According to r²SCAN+rVV10, a 5-atom Au cluster on bare rutile TiO2(110) (unreacted with the surface) (remark: this method missed its lab check; depends on the slab's thickness) has a heaped or upright form energy, taken relative to the flat-lying form of 0.33 eV.
According to HSE06 hybrid DFT, the Y_{Al}–V_{Al} pair in α-Al2O3 (No. 167) (charge 0, spin 1/2, about C1 symmetry, nucleus: O with 3 Al at 1.77 to 1.83 Å, 2.7 Å from the atom with the most spin) (remark: a lower, rearranged state exists) has a ¹⁷O hyperfine coupling (Axx + Ayy + Azz)/3 of -3.75 MHz, a ¹⁷O dipolar hyperfine coupling T (A∥ = a_iso + 2T) of -4.18 MHz, a ¹⁷O quadrupolar coupling constant CQ of 3.88 MHz, an electric field gradient asymmetry parameter of 0.14, a spin-up minus spin-down electron count in the atom's Voronoi cell of 0.021 electrons and a net s-electron spin within the atom's projector augmented-wave sphere of 0.001 electrons.
According to binary-encounter-Bethe (BEB) theory on G0W0 levels//ωB97X-D3(BJ), gaseous SnH2(PMe3) (name: dihydrido(trimethylphosphine)tin) (remark: not checked against measurements) has an energy of the electron-impact ionisation cross-section maximum of 60 eV.
At the RPBE//rev-vdW-DF2 level, the reaction Al(dmap)I2* → Al(dmap)I* + I* on Al-terminated NiAl(100) (dmap: 1-dimethylamino-2-propoxide) (remark: no saddle, as the path falls straight to the products) shows a top of the proposed energy profile, referenced to the adsorbed reactant of 0.04 eV and an apparent barrier along the proposed path, referenced to the gas-phase reactant of -1.15 eV.